Simulation summary

When Li8 O6 Sn1 (R-3) is calculated with DFT-PBE (remark: doubtful), the directionally averaged hole effective mass (harmonic mean) is 1.950 m_0. When Cd3 S1 Te2 (I-4m2) is calculated with PBEsol+D3, the directionally averaged hole effective mass (harmonic mean) is 0.180 m_0. When Cd1 S2 Zn1 (P-4m2) is calculated with DFT-PBEsol, the directionally averaged hole effective mass (harmonic mean) is 0.311 m_0. When Ca1 Cd2 P2 (P-3m1) is calculated with DFT (LDA), the directionally averaged hole effective mass (harmonic mean) is 0.169 m_0. When ZB GaAs is calculated with DFT-PBEsol, the directionally averaged hole effective mass (harmonic mean) is 0.064 m_0, the Voigt–Reuss–Hill shear modulus is 42.95 GPa, the E<sub>VRH</sub> is 106.9 GPa, the C11 is 109.7 GPa and the C12 is 49.88 GPa. Experimentally, GaAs (F-43m) has a hole mass of 0.5 m_e (zinc blende), a shear modulus of 48.8 GPa (zincblende, isotropic polycrystal average), a Young's modulus of 119 GPa (single crystal), a C11 of 118 GPa (cubic, single crystal, 298 K) and a C12 of 53.72 GPa (β-ZnS type, single crystal, 298 K). We ran DFT (LDA) on rock-salt LiCl ((001) plane strained biaxially by +2.4%) (remark: doubtful) and found that its directionally averaged hole effective mass (harmonic mean) is 1.098 m_0. We ran DFT-PBE on cubic AlP (uniaxially strained by -1% along [001]) and found that its directionally averaged hole effective mass (harmonic mean) is 0.348 m_0, its E<sub>strain</sub> is 0.572 meV/atom and its applied uniaxial stress (σ > 0 for tension) is -0.831 GPa. We ran vdW-DF-C09 on NaCl-type BaSe (uniaxially strained by -1.5% along [110]) and found that its directionally averaged hole effective mass (harmonic mean) is 0.491 m_0, its E<sub>strain</sub> is 1.243 meV/atom and its applied uniaxial stress (σ > 0 for tension) is -0.746 GPa. When beta-cristobalite SiO<sub>2</sub> (I-42d) (ε = +2% along [001], all other strain components zero) is calculated with DFT-PBE, the directionally averaged hole effective mass (harmonic mean) is 3.011 m_0. We ran vdW-DF-cx on CuInO2 (R-3m) (on the lattice of CuRhO2) (remark: doubtful) and found that its directionally averaged hole effective mass (harmonic mean) is 0.925 m_0. We ran DFT-PBEsol on Ga1 N2 Y1 (P3m1) ((0001) in-plane biaxial strain of -3%, no out-of-plane cell relaxation) and found that its directionally averaged hole effective mass (harmonic mean) is 1.939 m_0, its E<sub>strain</sub> is 25.67 meV/atom and its average in-plane stress (tensile positive) is -9.519 GPa. We ran WC on In1 Li1 O2 (I4<sub>1</sub>/amd) ((001) plane strained biaxially by +1%) and found that its directionally averaged hole effective mass (harmonic mean) is 1.264 m_0. We ran DFT-PBEsol on B2 N1 P1 (P3m1) (remark: doubtful: the gap is so narrow that the bands may be inverted) and found that its directionally averaged hole effective mass (harmonic mean) is 0.316 m_0. We ran PBE+D3(BJ) on KMgH3 (Pm-3m) (-2.25% uniaxial strain along [111], other dimensions held) and found that its directionally averaged hole effective mass (harmonic mean) is 0.680 m_0, its E<sub>strain</sub> is 2.049 meV/atom and its applied uniaxial stress (σ > 0 for tension) is -2.224 GPa. We ran r2SCAN+rVV10 on δ-HAlO<sub>2</sub> (Pmn2<sub>1</sub>) and found that its directionally averaged hole effective mass (harmonic mean) is 1.179 m_0. When Ga1 N3 Sc1 Y1 (P3m1) is calculated with mBJ, the directionally averaged hole effective mass (harmonic mean) is 0.853 m_0.